According to PBE+D4, monoclinic CsAg3S2 (C2/m, #12) (remark: doubtful: it includes the strain energy of another functional's geometry) has a ΔEf of -0.42 eV/atom.

At the optB88-vdW level, monoclinic TaPtS4 (P2/m, #10) (remark: doubtful: it includes the strain energy of another functional's geometry) shows a ΔEf of -0.80 eV/atom.

According to GGA-PBEsol, MgGeO2 (P4/nmm) (remark: doubtful: it includes the strain energy of another functional's geometry) has a ΔEf of -1.65 eV/atom.

At the GGA-PBE level, trigonal InGaAs2 (P3m1, #156) shows a ΔEf of -0.26 eV/atom.